Compound & Symmetry & System & Method & Transverse speed of sound in a polycrystal [km/s] & Elastic Debye temperature [K] \\
\hline
orthorhombic Nb$_{2}$Si$_{6}$Ta & I2$_{1}$2$_{1}$2$_{1}$, orthorhombic & ordered I212121 structure with 67% unlike-atom pairs & PET-MAD-S 1.6 (machine-learned potential) & 4.581 & 616.2 \\
Li2UO4 & Cmmm & - & GAM & 1.680 & 234.7 \\
KMnAs & P4/nmm & at 4.5 GPa & DFT-PBEsol & 2.156 & 268.0 \\
orthorhombic HfNZr$_{2}$ & Immm, orthorhombic & - & DFT-PBEsol & 2.511 & 322.4 \\